DFT results

Compound & System & Theory & Remark & Interatomic distance of the F-Zr bond (adsorbate to substrate) [Å] & Height above the topmost non-hydrogen atom of the adsorbate-free surface [Å] \\
\hline
bare monoclinic ZrO2(-111) & F atom (bonded to Zr of the surface) of reacted HF (split into F (on Zr) and H (on O)), coverage 0.75 per nm² & r2SCAN+rVV10 & other products may be lower & 2.05 & 0.3 \\